Pu2Zn3Ga (space group R-3m) by DFT-HSE06 (remark: doubtful: it includes the strain energy of another functional's geometry) → ΔE_mix vs. Fd-3m PuZn2 and Fd-3m PuGa2 -25.30 meV atom⁻¹